Calculated properties

Compound; Case; Theory; Shortest O–Ir bond length between adsorbate and surface [angstrom]
atomic O adsorbed on Ir(111) precovered with 3.9 CH per nm²; 1.03 nm² cell; rev-vdW-DF2; 2.06